| Compound | Space group | System | Method | Remark | Surface energy per unit area [J m-2] |
|---|---|---|---|---|---|
| Mo2Pd3 | C2/m | (40-1) surface | r2SCAN | - | 1.9 |
| tetragonal Pd₂PuSi₂ | I4/mmm | (112) face | r2SCAN | - | 1.4 |
| Sr2Zn2In | C2/c | (010) surface | r2SCAN | - | 0.7 |
| BaGaSiH | P3m1 | (0001) surface | r2SCAN | may be polar | 0.8 |
| hexagonal zirconium monosulfide (ZrS) | P6₃/mmc | (101̄0) face | r2SCAN+rVV10 | - | 1.5 |
| monoclinic CeCoGa | C2/m | (201̄) face, non-spin-polarized | r2SCAN | - | 1.3 |
| monoclinic Mo₄V₃W₄ | C2/m | (201) face | r2SCAN | - | 3.5 |
| Ir3Se8 | R-3 | (10-10) surface | r2SCAN+rVV10 | - | 1.0 |
| rhombohedral molybdenum trifluoride (MoF₃) | R3̄c | (112̄0) face | r2SCAN+rVV10 | - | 1.2 |
| tetragonal MgPd | P4/mmm | (101) face | r2SCAN | - | 1.2 |
| orthorhombic CuNi₂Ti | Pmmn | (102) face, non-spin-polarized | r2SCAN | - | 2.4 |
| NaTlBaO3 | C2/c | (10-1) surface | r2SCAN | - | 0.6 |
| orthorhombic cesium triborate (CsB₃O₅) | P2₁2₁2₁ | (012) face | r2SCAN | - | 0.5 |
| cubic CrV | Pm3̄m | (110) face, non-spin-polarized | PBEsol | - | 3.2 |
| CdZn4Se4S | Imm2 | (152) surface | r2SCAN | - | 0.4 |
| cubic Cd₂NTi₄ | Fd3̄m | (311) face | r2SCAN | - | 1.4 |
| MnGa35N36 | Cm | (100) surface | r2SCAN | - | 1.8 |
| orthorhombic BiLaSn | Cmcm | (130) face | r2SCAN+rVV10 | - | 0.9 |
| cubic C₈NbZr₇ | Fm3̄m | (100) face | r2SCAN | - | 1.7 |
| tetragonal C₂TaU | I4₁/amd | (100) face | r2SCAN+rVV10 | - | 2.0 |
| monoclinic Hf₂O₆Ti | P2₁/c | (011) face | r2SCAN | - | 1.4 |
| tetragonal PtV | P4/mmm | (201) face | r2SCAN | - | 2.5 |
| B19 IrW | - | (001) face | r2SCAN | - | 2.7 |
| monoclinic Cd₂MgTe₃ | Cc | (101) face | r2SCAN | - | 0.3 |
| orthorhombic nickel arsenate (Ni₃(AsO₄)₂) | Cmce | (110) face | r2SCAN+U+rVV10 | - | 1.5 |
| 10H-zinc sulfide | P6₃mc | (112̄2) face | r2SCAN | - | 0.7 |
| Ag16Ga8B8Se31S | P1 | (11-1) surface | r2SCAN | - | 0.3 |
| Mo3CoB3 | Cmcm | (010) surface, no spin | r2SCAN | - | 3.4 |
| orthorhombic F₆OSn₄ | P2₁2₁2₁ | (010) face | r2SCAN | - | 0.1 |
| tetragonal BaGe₃Pd | I4mm | (103) face | r2SCAN | - | 0.8 |
| TcSi | P213 | (221) surface | r2SCAN | - | 2.6 |
| rhombohedral HgP₂Rb₄ | R3̄m | (0001) face | r2SCAN | - | 0.2 |